{"formula": "ClF3 adsorbed on bare Ir(111)", "case": "coverage 0.98 per nm², reacted: split into Cl (on Ir) and 3 × F (on Ir), 3 Cl-F bonds opened", "xc": "vdW-DF2", "shortest F(adsorbate)-Ir(surface) bond length [Å]": 2.00}